First-principles data

AlN(10-10), with one NH2 on each top Al and one H on each top N, after adsorbing 8.6 HF per nm², removal of one surface atom as AlF3(g), 0.93 nm² cell | r²SCAN+rVV10 (remark: not checked against measurements; a rebuilt layer, which a real surface needn't reach; an upper bound) | removal energy (at the easiest site found, with any ligands taken from the surface) 4.64 eV
O vacancy in low-density a-InGaZnO4 (density 4.75 g/cm³), mean over samples | r²SCAN + transition-state theory (remark: a learned potential made the glass; not checked against measurements) | log10 of the defect's diffusivity in cm²/s (charge +2, at 100 °C) -21.5 | log10 of the defect's diffusivity in cm²/s (charge +2, at 200 °C) -17.2
surface-hydroxylated m-HfO2(-111) (2.3 OH_t and 2.3 OH_br per nm²), Sn atom (in C6H18N3Sn; bonded to 3 N, and to 2 O of the surface) of the adsorbed product of the step O-H* + Sn(NMe2)4 → O-Sn(NMe2)3* + HNMe2, coverage 0.76 × 10¹⁴ cm⁻² | r²SCAN on r²SCAN+rVV10 geometries (remark: the product may have lower forms) | Bader charge of Sn (ground state) 2.20 e | Bader charge of Sn (with the core hole, counting its charge) 2.42 e | adsorbate's gain of Bader electrons with the core hole (which overstates the charge transfer) 0.30
an extra Ir atom in amorphous GeSe, charge +1, Fermi level at mid-gap, mean over cells' lowest sites | DD-PBE0 on r²SCAN geometries (remark: not checked against measurements; a learned potential made the glass) | solution energy (against a free Ir atom) -7.63 eV
amorphous In-Ga-Zn oxide (In:Ga:Zn = 2:1:3), In atom (bonded to 6 O; 3.65 Å from the defect) at an O vacancy (charge 0; the missing O was bonded to 2 In and 2 Zn; nearest metals Zn at 1.4 Å, In at 1.8 Å, Zn at 1.9 Å, In at 2.5 Å and In at 3.5 Å) | r2SCAN (remark: not checked against measurements; a learned potential made the glass; with the core hole its sign may differ) | initial-state In 1s binding-energy shift (relative to its element's mean in the defect-free film) -0.10 eV | initial-state In 1s binding-energy shift (relative to the same atom without the defect) 0.08 eV
gaseous SnMe3(NCO), name: (isocyanato)trimethyltin | binary-encounter-Bethe (BEB) theory on Hartree-Fock orbitals with an ωB97M-V threshold (remark: this method missed its lab check) | peak total electron-impact ionization cross section 16.1 Å²
otherwise clean Si(001)-2×1 with one C atom substituted at the nearest equivalent top-layer site that is not bonded to the site, reaction SiH3* → SiH2* + H* (decomposition of an adsorbed fragment; the group's H moves to a surface Si atom that is three or more bonds from its site) at the two atoms of one dimer (Si-SiH3 and Si-H), 2.36 nm² surface cell | transition-state theory on rev-vdW-DF2//r²SCAN+rVV10 (remark: r2SCAN+rVV10 missed its lab check on barriers; a bare dimer is flat rather than buckled in some state; a lower path may exist; a spin crossing wasn't calculated; a structure isn't fully relaxed; its electronic state is in doubt) | log10 of the rate constant of crossing the barrier in s⁻¹ (400 °C) 5.4 | log10 of the rate constant of crossing the barrier in s⁻¹ (600 °C) 7.1 | log10 of the rate constant of crossing the barrier in s⁻¹ (800 °C) 8.2 | log10 of the rate constant of crossing the barrier in s⁻¹ (1000 °C) 8.9
non-crystalline In–Ga–Zn oxide with [In]:[Ga]:[Zn] = 2:3:1, O atom (bonded to 2 In and 1 Ga at 1.81 to 2.18 Å), pristine, quenched model 8 | r²SCAN with semicore states (remark: such values missed their lab check; a learned potential made the glass) | quadrupole coupling C_Q of ¹⁷O 5.53 MHz
non-crystalline In–Ga–Zn oxide with [In]:[Ga]:[Zn] = 5:1:3, O atom (bonded to 3 In and 1 Zn; to 2 In and 2 Zn without the defect; 3.73 Å from the defect) at an O vacancy (charge +2; the missing O was bonded to 1 In, 1 Ga and 1 Zn; nearest metals Ga at 1.8 Å, Zn at 2.1 Å, In at 2.4 Å, Zn at 3.3 Å and In at 3.4 Å) | r2SCAN (remark: such values missed their lab check; a learned potential made the glass) | quadrupole coupling C_Q of ¹⁷O -1.84 MHz | field-gradient asymmetry η 0.50
OH on the (101) surface of α-cristobalite SiO2 carrying 4.9 NH2 groups per nm², molecular adsorption, coverage 0.61 nm⁻² | r²SCAN+rVV10 (remark: the surface is metastable, as it has a lower form; at best metastable, as a reacted form is lower in r2SCAN+rVV10) | deformation energy of the surface 4.02 eV | deformation energy of the adsorbate 0.00 eV | interaction energy of the deformed adsorbate and surface -4.70 eV | nonlocal dispersion term of the adsorption energy -0.12 eV | zero-point energy change on adsorption 0.18 eV | highest harmonic wavenumber of the adsorbate 3835 cm-1
acetylacetone (enol) adsorbed on fluorinated monoclinic ZrO2(001), with 7.5 bridging F per nm², molecular adsorption, coverage 0.93 nm⁻² | rev-vdW-DF2//r²SCAN+rVV10 (remark: not checked against measurements) | adsorption energy (negative if bound) -1.24 eV
GaAs, substitutional W on the Ga site (WGa), 0 charge state, electron spin 1/2, approximately tetragonal (D2d) center | r²SCAN on HSE06 geometries (remark: the ground state is unsure) | net spin on all the As atoms 0.06 electrons | net spin on all the Ga atoms 0.15 electrons | net spin on all the W atoms 0.79 electrons